(10-10) hexagonal Hf<sub>3</sub>RhCo<sub>2</sub>Al<sub>3</sub> surface in P-62m, #189, d<sub>slab</sub> = 11.9 Å by r²SCAN -> mean distance to the nearest neighbour 2.522 Å, distance between the film's outermost nuclei 10.52 Å, shortest distance between two atoms 2.463 Å
InSn in Pmmn, (001) surface, 6.7 Å film by r²SCAN -> mean distance to the nearest neighbour 3.151 Å, distance between the film's outermost nuclei 4.545 Å, shortest distance between two atoms 3.151 Å
V2W in P-3m1, (10-10) surface, 7.3 Å film by r²SCAN -> mean distance to the nearest neighbour 2.439 Å, distance between the film's outermost nuclei 5.803 Å, shortest distance between two atoms 2.361 Å
(100) monoclinic InPS<sub>2</sub>Se<sub>2</sub> surface in C2, #5, d<sub>slab</sub> = 5.9 Å by PBEsol -> mean distance to the nearest neighbour 2.174 Å, distance between the film's outermost nuclei 5.519 Å, shortest distance between two atoms 2.049 Å
(0001) hexagonal VRu<sub>3</sub> surface in P6<sub>3</sub>/mmc, #194, d<sub>slab</sub> = 6.3 Å by r²SCAN -> mean distance to the nearest neighbour 2.538 Å, distance between the film's outermost nuclei 4.127 Å, shortest distance between two atoms 2.471 Å
Sc3SnO in P4/mbm, (101) surface, 12.7 Å film by r²SCAN -> mean distance to the nearest neighbour 2.322 Å, distance between the film's outermost nuclei 12.41 Å, shortest distance between two atoms 1.994 Å
HfTa4C5 in I4/m, (001) surface, 4.5 Å film by r²SCAN -> mean distance to the nearest neighbour 2.156 Å, distance between the film's outermost nuclei 2.301 Å, shortest distance between two atoms 2.132 Å
(100) monoclinic CrP<sub>2</sub> surface in C2/m, #12, d<sub>slab</sub> = 10.6 Å by r²SCAN -> mean distance to the nearest neighbour 2.303 Å, distance between the film's outermost nuclei 8.904 Å, shortest distance between two atoms 2.221 Å